First-principles data

DFT-r2SCAN run on amorphous In-Ga-Zn-O (In:Ga:Zn = 4:1:1), In atom (bonded to 5 O; 3.11 Å from the defect) at an O vacancy holding two H (charge +2; as one H on metal and a hydroxyl; the missing O was bonded to 3 In; nearest metals In at 2.1 Å, In at 2.1 Å, In at 2.2 Å, In at 3.0 Å and In at 3.5 Å) (remark: not checked against measurements; a learned potential made the glass; the structure isn't a minimum in HSE06; without the cell's charged background, about 0.2 eV higher per unit of positive charge; with the core hole its sign may differ) finished: In 1s XPS binding energy shift (initial-state approximation) referenced to the mean of all In sites in the defect-free film = 0.59 eV, change in the atom's initial-state In 1s binding energy on introducing the defect = 0.16 eV
DFT-r2SCAN run on amorphous oxide of In and Ga in the atomic ratio 2:1, In atom (bonded to 6 O; 3.02 Å from the defect) at an O vacancy holding two H (charge 0; as two H on metals; the missing O was bonded to 1 In and 2 Ga; nearest metals Ga at 1.9 Å, Ga at 2.0 Å, In at 2.5 Å, In at 3.1 Å and In at 3.3 Å) (remark: not checked against measurements; a learned potential made the glass; with the core hole its sign may differ) finished: In 1s XPS binding energy shift (initial-state approximation) referenced to the mean of all In sites in the defect-free film = 0.18 eV, change in the atom's initial-state In 1s binding energy on introducing the defect = 0.29 eV
DFT-r2SCAN run on amorphous oxide of In and Zn in the atomic ratio 2:1, In atom (bonded to 5 O; 3.93 Å from the defect) at an O vacancy (charge +2; the missing O was bonded to 2 In and 2 Zn; nearest metals Zn at 2.0 Å, In at 2.2 Å, Zn at 2.3 Å, In at 2.4 Å and In at 3.6 Å) (remark: not checked against measurements; a learned potential made the glass; includes a lasting rearrangement of the glass; without the cell's charged background, about 0.2 eV higher per unit of positive charge; with the core hole its sign may differ) finished: In 1s XPS binding energy shift (initial-state approximation) referenced to the mean of all In sites in the defect-free film = 0.47 eV, change in the atom's initial-state In 1s binding energy on introducing the defect = 0.37 eV
DFT-r2SCAN run on amorphous oxide of In and Zn in the atomic ratio 5:1, In atom (bonded to 5 O; 2.98 Å from the defect) at an O vacancy holding two H (charge +2; as one H on metal and a hydroxyl; the missing O was bonded to 2 In and 1 Zn; nearest metals Zn at 1.8 Å, In at 2.2 Å, In at 2.5 Å, In at 3.4 Å and In at 3.4 Å) (remark: not checked against measurements; a learned potential made the glass; without the cell's charged background, about 0.2 eV higher per unit of positive charge; with the core hole its sign may differ) finished: In 1s XPS binding energy shift (initial-state approximation) referenced to the mean of all In sites in the defect-free film = 0.39 eV, change in the atom's initial-state In 1s binding energy on introducing the defect = 0.32 eV